Simulation summary

At the hybrid DFT (HSE06) level, Si on C's site near the interface of SiO2 on 4H-SiC(1-100) (0.7 Å into the 4H-SiC from interface 1, at a site bonded to 4 Si) (remark: one site in one model; one charge is only metastable; includes a wider rearrangement of the stack; this method missed its lab check) shows a trap energy E$_T$ − E$_V$ for the +4/+3 transition, with E$_V$ of 4H-SiC of -0.38 eV, an ε(+4/+3) relative to the conduction band minimum of 4H-SiC, measured downward of 3.51 eV, a +4/+3 trap level above the valence band edge of amorphous SiO$_2$ of 1.77 eV, a separation between the amorphous SiO$_2$ conduction-band edge and the +4/+3 trap level, E$_C$ − E$_t$ of 5.70 eV, a trap energy E$_T$ − E$_V$ for the +3/+2 transition, with E$_V$ of 4H-SiC of -0.27 eV and an ε(+3/+2) relative to the conduction band minimum of 4H-SiC, measured downward of 3.40 eV.